Calculated properties

a free-standing (-111) film of 3 cation layers cut from monoclinic (P21/c) Hf0.5Zr0.5O2, Hf and Zr in alternate planes, with 4 × (O replaced by 2 F) on each face per 44 Å² cell
functional: r²SCAN+rVV10
remark: not checked against measurements
change from the bulk in the spacing between cation layers 1 and 2 (counted from the face with the higher vacuum level): 5.0 %
change from the bulk in the spacing between cation layers 2 and 3 (counted from the face with the higher vacuum level): 5.1 %

wurtzite GaN (0001) slab model (space group P63mc, 6 cation layers, no substrate), 2×2 surface unit cell (35 Å²) with 3 each of OH⁻ and H⁺ adsorbed on the positive and negative sides, respectively
functional: r²SCAN+rVV10
remark: not checked against measurements
change from the bulk in the spacing between cation layers 1 and 2 (counted from the polarization's positive face): 8.4 %
change from the bulk in the spacing between cation layers 2 and 3 (counted from the polarization's positive face): -0.3 %
change from the bulk in the spacing between cation layers 3 and 4 (counted from the polarization's positive face): 0.0 %